Crystal	System	Method	Remark	Platinum-carbon distance in the activated complex (bond being broken) [Å]	Transition-state net Bader charge of the adsorbate [e]	ΔZPE‡ (forward) [eV]
reaction Pt(cod)* → Pt* + cod* on Si-terminated PtSi(011) (axes b < a < c)	cod: 1,5-cyclooctadiene	rev-vdW-DF2	the saddle has no imaginary mode on a rigid slab	2.61	-1.47	-0.12